When P substituting for S (site 3 of 3) in HfTi4S3Se7 (space group P3m1) (11.1% P) is calculated with PBE+D3(BJ), the density of states within about 0.4 eV of the Fermi level is 0.287 states/eV per atom. When the Zr_{Th} defect in ThB6 (space group Pm-3m, no. 221) (1 out of 4) is calculated with DFT (PBEsol), the density of states within about 0.4 eV of the Fermi level is 0.244 states/eV per atom. We ran DFT (r2SCAN) on ordered Ta0.5Nb0.5N (space group C2, no. 5) and found that its density of states within about 0.4 eV of the Fermi level is 0.118 states/eV per atom. When SrLi (space group Pm-3m) is calculated with LDA (VWN), the density of states within about 0.4 eV of the Fermi level is 0.969 states/eV per atom. When MgIn (space group R-3m, no. 166) is calculated with DFT (PBEsol), the density of states within about 0.4 eV of the Fermi level is 0.394 states/eV per atom, the shear modulus (Hill average) is 19.31 GPa, the Young's modulus (Hill average) is 50.79 GPa, the elastic constant C11 is 63.89 GPa, the elastic constant C12 is 35.76 GPa and the elastic constant C13 is 34.72 GPa. When Sr2Hf2Pb2Bi (space group Cc, no. 9) is calculated with AM05, the density of states within about 0.4 eV of the Fermi level is 0.716 states/eV per atom. When LiSb (space group P4/mmm, no. 123) is calculated with DFT (PBEsol) (remark: doubtful), the density of states within about 0.4 eV of the Fermi level is 0.340 states/eV per atom. When Ti5Ge3 (space group P63/mcm, no. 193) is calculated with DFT (PBE), the density of states within about 0.4 eV of the Fermi level is 0.770 states/eV per atom.